DFT results

RS-DDH predicts that Hf on the Ta site in O7TaY3 (Cmcm) (1 in 4) (remark: doubtful) has a net spin moment of the cell of 1 μB.

r²SCAN+D4 predicts that Cd2Cl6Mg (C2/m) (remark: doubtful: it includes the strain energy of another functional's geometry) has a formation energy of -1.7 eV/atom.

SevenNet-l3i5 (machine-learned potential) predicts that In on the Hg site (site 1 of 3) in Br2Hg5O4 (Ibam) (1 in 20) has a substitution energy of -2.5 eV.

PET-MAD-S 1.6 (machine-learned potential) gives SrCaTi2F12 (R-3m) a highest zone-centre vibration of the computed cell of 639.9 cm⁻¹.

r²SCAN+SOC gives the (100) facet of Au2IrZn5 (I4/mmm) (4.0 Å film) (remark: doubtful: the cells may differ in a second way, such as a distortion that only some of them made, so their differences needn't come from the stated change) a work function of 4.4 eV.

LC-ωPBE predicts that CsNa2RbSSe (Imm2) (remark: doubtful: it includes the strain energy of another functional's geometry) has an energy of mixing from CsRbNa2S2 and CsRbNa2Se2 in the P4mm structure of 3.967 meV/atom.

r2SCAN predicts that CoFe4NiSn6 (Immm) has a theoretical band gap of 0.0 eV.

HSE03 gives Ti2TaMo3 (P3m1) a density of states within about 0.4 eV of the Fermi level of 0.825 states/eV per atom.

PBEsol predicts that HgSeTe4Zn4 (R3m) has a volume of 28 Å³/atom.

r2SCAN gives Ag11CuSbSn3 (Pmm2) a lattice constant a of 4.781 Å, a lattice constant b of 11.88 Å and a lattice constant c of 5.237 Å.

HSE06 gives Hf on the Sr site in Al4NiPt3Sr2 (C222) (1 in 6) a density of states within about 0.4 eV of the Fermi level of 0.414 states/eV per atom.

HLE16 gives a neutral Te-on-S antisite (next to 1 Sn and 2 Te) in a sheet of S4SnTe (36-atom cell) (remark: doubtful) an electron affinity of 6.3 eV.

MACE-MPA-0 (machine-learned potential) predicts that Cl on the C site in CRu2YZn2 (P4/mmm) (1 in 4) (remark: doubtful) has a substitution energy of 0.3 eV.

SCAN+rVV10 predicts that BrCl2Rb (R-3m) has a theoretical widest gap near the Fermi level of 2.628 eV and a theoretical gap between filled and empty levels of 2.628 eV.

PBEsol predicts that AgAu3 (Cmmm) has a density of states within about 0.4 eV of the Fermi level of 0.266 states/eV per atom.

PBEsol predicts that a neutral Au vacancy in Au2Cs2S4Sn (Fddd) (36-atom cell) (remark: doubtful: it relaxed to a cell whose proportions differ from the given one's by over 8%) has a net spin moment of the cell of 0.982 μB and a largest spin moment on one atom of 0.154 μB.

PBEsol predicts that the (110) facet of MgNNi (P4/mmm) (6.6 Å film) has a work function of 4.1 eV.

WC gives the (100) facet of Ge3LaOs (I4mm) (17.7 Å film) a density of states within about 0.2 eV of the Fermi level of 0.414 states/eV per atom.

HSE06 predicts that Cd3Zn3S2Se4 (Cm) has a theoretical widest gap near the Fermi level of 2.004 eV and a theoretical gap between filled and empty levels of 2.004 eV.

PBEsol gives the (11-20) facet of F6IrK (R-3m) (3.8 Å film) a work function of 6.7 eV.

SevenNet-0 (machine-learned potential) gives AuCaZn3 (Cmcm) a volume of 20 Å³/atom.

PBEsol predicts that Pb on the Mo site in Mo3Ni (Pm-3n) (1 in 24) has a density of states within about 0.4 eV of the Fermi level of 1.019 states/eV per atom.

HSE06 predicts that a neutral Cu-on-Pt antisite in Cu5Pt2Rh (I4/mmm) (32-atom cell) has a density of states within about 0.4 eV of the Fermi level of 0.527 states/eV per atom.

HSE06 gives a neutral native Cu interstitial in Cu2Mg4Ni (R-3m) (28-atom cell) a density of states within about 0.4 eV of the Fermi level of 0.305 states/eV per atom.